r2SCAN+rVV10 gives C$_2$H$_6$BiN$_9$OS [P-1, triclinic] a DOS effective mass m*$_{DOS}$ (holes) of 4.4 mₑ, a VB effective density of states at 300 K of 2.3e+20 cm⁻³ and an energy separation between the two highest valence bands of 0.26 eV.